| crystal | symmetry | functional | computed bandgap energy [eV] |
|---|---|---|---|
| tetragonal NpRb<sub>2</sub>Br<sub>2</sub>Cl<sub>4</sub> | I4/mmm | DFT-HSE06 | 3.63 |